Simulation summary

## Si at the Rh Σ3 (112)[1-10] symmetric tilt GB (fcc), Rh-site substitution at the site of greatest compression, GB area per solute 0.71 nm²
r2SCAN results
remark: this method missed its lab check
segregation energy from substitutional solution in bulk rhodium (negative when the solute is bound): 0.04 eV